First-principles data

[DFT-HSE06] cubic diamond (carbon), substitutional Pt impurity, charge +1, spin 1/2, about C3v symmetry, nucleus: C with 4 C at 1.52 to 1.55 Å, 5.45 Å from the atom with the most spin, mean of 3 alike: smallest-magnitude principal component of the carbon-13 HFC tensor = 9.29 MHz, principal ¹³C hyperfine coupling constant of intermediate magnitude = 9.44 MHz, ¹³C hyperfine tensor eigenvalue with the largest absolute value = 13.4 MHz, core contribution to A_iso(¹³C) = -1.12 MHz
[DFT-HSE06] 4H-silicon carbide (space group P63mc), Ta atom occupying a Si lattice site, 4H polytype, charge -1, spin 1, on the quasi-cubic site of Si, about C3v symmetry, nucleus: C with 4 Si at 1.88 Å, 4.22 Å from the atom with the most spin, mean of 6 alike: smallest-magnitude principal component of the carbon-13 HFC tensor = 6.76 MHz, principal ¹³C hyperfine coupling constant of intermediate magnitude = 7.01 MHz, ¹³C hyperfine tensor eigenvalue with the largest absolute value = 8.31 MHz, core contribution to A_iso(¹³C) = -0.20 MHz